{"formula": "tetragonal V2Sn", "sg": "I4/mmm", "xc": "rev-vdW-DF2", "remark": "without LO-TO splitting", "highest phonon wavenumber at q = 0 (without LO–TO splitting) [cm⁻¹]": 269}
{"formula": "Zr3PdPt2Zn3In3", "sg": "Imm2", "case": "at 5 GPa", "xc": "optB88-vdW", "computed band gap [eV]": 0.00}
{"formula": "tetragonal MgSc2Hf", "sg": "P4/mmm", "xc": "PBEsol", "density of states within about 0.2 eV of the Fermi energy [states/eV per atom]": 1.095, "Fermi-surface average of vF [10⁵ m/s]": 2.104, "modulus of rigidity (Hill average) [GPa]": 36.27, "Hill-averaged Young's modulus [GPa]": 90.98, "second-order elastic constant C11 [GPa]": 119.0, "second-order elastic constant C12 [GPa]": 21.82}
{"formula": "triclinic BaCuO4", "sg": "P-1", "xc": "MS0", "computed band gap [eV]": 0.92}